cubic Y2O3 (Ia-3), Cu on Y's site, charge +1, spin 1/2, on the Y site with 6 O at a mean 2.28 Å, about C1 symmetry, nucleus: Y with 6 O at 2.21 to 2.44 Å, 2.33 Å from the atom with the most spin / DD-PBE0 on HSE06 geometries / Voronoi spin population of the atom -0.006 electrons
zinc-blende GaAs (F-43m), Co on Ga's site, charge -1, spin 3/2, about Td symmetry, nucleus: Co with 4 As at 2.42 Å, part of the defect and with the most spin / PBEsol on HSE06 geometries / Voronoi spin population of the atom 2.104 electrons
diamond cubic Si (Fd-3m), Se on Si's site next to Zn on Si's site, charge +1, spin 1/2, about Cs symmetry, nucleus: Si with 4 Si at 2.35 to 2.36 Å, 3.8 Å from the atom with the most spin, mean of 2 alike, the lower in isotropic coupling's size of 2 such / DD-PBE0 on HSE06 geometries (remark: probably depends on the cell's size) / Voronoi spin population of the atom 0.014 electrons
monoclinic O2Zr (P21/c), defect pair of an interstitial H atom and La at the Zr position (H_i–La_Zr), charge +1, spin 1/2, about C1 symmetry, nucleus: La with 7 O at 2.29 to 2.45 Å and 1 H at 2.86 Å, part of the defect, 2.35 Å from the atom with the most spin / r2SCAN on HSE06 geometries (remark: a lower, rearranged state exists) / Voronoi spin population of the atom 0.026 electrons